Calculated properties

amorphous-phase InGaZnO4, O atom (bonded to 2 In and 2 Zn; 2.70 Å from the defect) at an O vacancy (charge +2; the missing O was bonded to 2 In and 1 Zn; nearest metals Zn at 2.0 Å, In at 2.1 Å, In at 2.3 Å, Zn at 2.7 Å and Zn at 3.1 Å); r2SCAN (remark: not checked against measurements; a learned potential made the glass; without the cell's charged background, about 0.2 eV higher per unit of positive charge; with the core hole its sign may differ); ΔE_B(O 1s, initial state) with respect to the pristine-film O average: 0.02 eV; initial-state O 1s core-level shift (CLS) from the same atom's binding energy in the pristine structure: 0.46 eV